Simulation summary

When Hf4ZrTiN4 (space group P2/m, #10) is calculated with rev-vdW-DF2 (remark: doubtful: it includes the strain energy of another functional's geometry), the ΔE_mix vs. R-3m Hf2ZrN2 and R-3m Hf2TiN2 is 11.24 meV per atom.